We ran binary-encounter-Bethe (BEB) theory on Hartree-Fock orbitals with an ωB97M-V threshold on gaseous Ru(iPrCp)2 (name: bis(isopropylcyclopentadienyl)ruthenium) (remark: not checked against measurements; Hartree-Fock's electronic state may differ from DFT's) and found that its total electron ionization (EI) cross-section maximum is 43.5 Å² and its electron energy E_max at peak ionization cross section is 74 eV.

We ran binary-encounter-Bethe (BEB) theory on Hartree-Fock orbitals with an ωB97M-V threshold on gaseous 1,3-C4F6 (name: hexafluoro-1,3-butadiene) (remark: its ionization threshold is unsure) and found that its total electron ionization (EI) cross-section maximum is 11.2 Å².

We ran binary-encounter-Bethe (BEB) theory on Hartree-Fock orbitals with an ωB97M-V threshold on gaseous SbH2F (name: fluorodihydridoantimony) (remark: not checked against measurements) and found that its total electron ionization (EI) cross-section maximum is 5.73 Å² and its electron energy E_max at peak ionization cross section is 72 eV.

We ran binary-encounter-Bethe (BEB) theory on Hartree-Fock orbitals with an ωB97M-V threshold on gaseous PFCl2 (name: dichlorofluorophosphine) (remark: not checked against measurements) and found that its total electron ionization (EI) cross-section maximum is 9.47 Å² and its electron energy E_max at peak ionization cross section is 78 eV.

We ran binary-encounter-Bethe (BEB) theory on Hartree-Fock orbitals with an ωB97M-V threshold on gaseous GeBr3 (name: tribromogermyl radical) (remark: not checked against measurements) and found that its total electron ionization (EI) cross-section maximum is 14.6 Å² and its electron energy E_max at peak ionization cross section is 62 eV.

When gaseous ScHEt2 (name: diethylhydridoscandium) is calculated with binary-encounter-Bethe (BEB) theory on Hartree-Fock orbitals with an ωB97M-V threshold (remark: not checked against measurements; Hartree-Fock's electronic state may differ from DFT's), the total electron ionization (EI) cross-section maximum is 15.7 Å² and the electron energy E_max at peak ionization cross section is 70 eV.

We ran binary-encounter-Bethe (BEB) theory on Hartree-Fock orbitals with an ωB97M-V threshold on gaseous RhMe2 (name: dimethylrhodium) (remark: not checked against measurements; Hartree-Fock's electronic state may differ from DFT's) and found that its total electron ionization (EI) cross-section maximum is 12.2 Å² and its electron energy E_max at peak ionization cross section is 74 eV.

We ran binary-encounter-Bethe (BEB) theory on Hartree-Fock orbitals with an ωB97M-V threshold on gaseous MoO2Cl(NH2) (name: amidochlorodioxomolybdenum) (remark: not checked against measurements; Hartree-Fock's electronic state may differ from DFT's) and found that its total electron ionization (EI) cross-section maximum is 11.2 Å² and its electron energy E_max at peak ionization cross section is 88 eV.

When gaseous SiMe3(OCH2CF3) (name: trimethyl(2,2,2-trifluoroethoxy)silane) is calculated with binary-encounter-Bethe (BEB) theory on Hartree-Fock orbitals with an ωB97M-V threshold (remark: not checked against measurements), the total electron ionization (EI) cross-section maximum is 18.6 Å² and the electron energy E_max at peak ionization cross section is 88 eV.

We ran binary-encounter-Bethe (BEB) theory on Hartree-Fock orbitals with an ωB97M-V threshold on gaseous Si(OH)3(OEt) (name: ethoxytrihydroxysilane) (remark: not checked against measurements) and found that its total electron ionization (EI) cross-section maximum is 13.9 Å² and its electron energy E_max at peak ionization cross section is 90 eV.

We ran binary-encounter-Bethe (BEB) theory on Hartree-Fock orbitals with an ωB97M-V threshold on gaseous Ni(EtCp) (name: (ethylcyclopentadienyl)nickel) (remark: not checked against measurements; Hartree-Fock's electronic state may differ from DFT's) and found that its total electron ionization (EI) cross-section maximum is 19.1 Å² and its electron energy E_max at peak ionization cross section is 82 eV.

When gaseous MoO(NMe2)2 (name: bis(dimethylamido)oxomolybdenum) is calculated with binary-encounter-Bethe (BEB) theory on Hartree-Fock orbitals with an ωB97M-V threshold (remark: not checked against measurements; Hartree-Fock's electronic state may differ from DFT's), the total electron ionization (EI) cross-section maximum is 21.5 Å² and the electron energy E_max at peak ionization cross section is 78 eV.